Calculated properties

Calculations on Cu3Sn4O12 (Im-3, #204) with r2SCAN+rVV10 yield a magnetic moment per atom of 0.05 Bohr magnetons per atom.
Calculations on Na2ZnTaO4 (P-6m2, #187) with SevenNet-l3i5 (machine-learned potential) yield a G_VRH of 15.04 GPa, a Young's modulus (Voigt–Reuss–Hill average) of 41.80 GPa, a stiffness matrix element C11 of 138.7 GPa, a stiffness matrix element C12 of 126.6 GPa, a stiffness matrix element C13 of 29.45 GPa and a stiffness matrix element C33 of 52.55 GPa.
With r2SCAN+D3(BJ)-ATM, we obtain for InAl2Sb3 (P1, #1) (+4.5% uniaxial strain along [001], other dimensions held) an electron effective mass of 0.16 mₑ.
With GGA-PBE, we obtain for a 2D sheet of GeSe (germanium selenide) a calculated lowest direct bandgap of 1.147 eV.
Calculations on HfZr2TiO8 (C222, #21) (+0.8% uniaxial strain along [001]) with GGA-PBEsol yield a calculated electronic band gap of 3.01 eV.
Calculations on Nb2WMoS8 (Pmm2, #25) (-2% biaxial strain in the (010) plane) with r2SCAN+D3(BJ) yield a cell length a of 3.195 Å, a cell parameter along the b axis of 12.24 Å, a length of lattice vector c of 5.536 Å, a density of 5.540 g/cm³, a mean nearest-neighbour distance of 2.406 Å and a shortest W nearest-neighbour distance of 2.395 Å.
With GGA-PBEsol, we obtain for ZnSe (zinc selenide) (+0.5% biaxial strain in the (001) plane) (remark: doubtful) an average ε∞ of 7.491 and a polarization-averaged long-wavelength refractive index of 2.737. Experiment gives unstrained ZnSe (F-43m) a refractive index of 2.41 (mid-infrared). Experiment gives unstrained ZnSe (cubic, F-43m) an electronic permittivity of 5.9.
Calculations on Fe6Co (C2/m) (-0.8% biaxial strain in the (001) plane) with GGA-PBE yield a mean density of states in a window of roughly ±0.2 eV centred on EF of 0.779 states/eV per atom, a spin polarization near the Fermi level of 23.65 %, a maximum local spin moment of 2.459 μB, a strain energy per atom of 1.821 meV atom⁻¹ and an average in-plane stress (tensile positive) of -2.789 GPa.
Calculations on CuGaSi2O6 (C2/c) with MACE-MPA-0 (machine-learned potential) yield a compression modulus of 55 GPa.
With GGA-PBE, we obtain for Zn2STe (P-4m2, #115) a cell length a of 4.122 Å, a length of lattice vector c of 5.797 Å, a density of 4.897 g/cm³, a mean nearest-neighbour distance of 2.473 Å, a shortest Zn nearest-neighbour distance of 2.422 Å and a maximum first-shell bond length around zinc of 2.625 Å.
With r2SCAN+rVV10, we obtain for ZrMoCN (P3m1, #156) (+3% uniaxial strain along [0001]) a mean density of states in a window of roughly ±0.2 eV centred on EF of 0.721 states/eV per atom and an average Fermi velocity of 3.112 10⁵ m/s.
Calculations on Au2ZnSnS4 (I-42m, #121) with GGA-PBEsol yield a volume of 22.1 Å3/atom.
With GGA-PBEsol, we obtain for SrAs2O6 (P-31m, #162) a density of 4.886 g/cm³, a mean nearest-neighbour distance of 1.929 Å, a cell length a of 4.906 Å, a length of lattice vector c of 5.436 Å and a mean bond length between the As site and its 6 nearest neighbours of 1.857 Å. When it is measured, a = 4.85, c = 5.41 Å (PbSb2O6 type).
With PBE0@PBE, we obtain for WO3 (tungsten trioxide) (Pm-3m, #221) (+0.5% biaxial strain in the (001) plane) a calculated electronic band gap of 2.76 eV. Experiment gives WO3 (P21/c) a band gap of 2.8 eV (n-type).
With DFT-LDA, we obtain for ZrTa (Cmmm, #65) a volume of 18.9 Å3/atom.
With MACE-MPA-0 (machine-learned potential), we obtain for MgY2Te4 (P-6m2) (+1% biaxial strain in the (0001) plane) a strain energy per atom of 1.490 meV atom⁻¹ and an average in-plane stress (tensile positive) of 0.581 GPa.
With PBE+U, we obtain for MgNiCr3O8 (P2_1, #4) a heat of formation of -2.06 eV atom⁻¹.
Calculations on Sn3Se4Te2 (P-3m1) (+2% biaxial strain in the (0001) plane) with PBEsol+D3(BJ) yield a calculated electronic band gap of 0.00 eV.
With PBE+D3, we obtain for AlB3N4 (Imm2, #44) a volume of 10.2 Å3/atom.
Calculations on TiWSiGe (Pmm2, #25) with GGA-PBEsol yield a heat of formation of -0.28 eV atom⁻¹.
With r²SCAN, we obtain for Rb2AgSbBr6 (Fm-3m, #225) (on the lattice of K2AgSbBr6) a mean nearest-neighbour distance of 3.011 Å and a mean bond length between the Rb site and its 12 nearest neighbours of 3.935 Å.
Calculations on cubic calcium fluoride (+1% biaxial strain in the (001) plane) with HSE06@PBE yield a calculated electronic band gap of 9.07 eV. Measurements on unstrained CaF2 (Fm-3m) find a band gap of 12.5 eV.
Calculations on SrFe2B2O6 (I4/mcm, #140) with PBE+U yield a cell length a of 9.329 Å and a length of lattice vector c of 6.812 Å.
With GGA-PBEsol, we obtain for In2As3Al3N8 (Pm) an electron effective mass of 0.43 mₑ.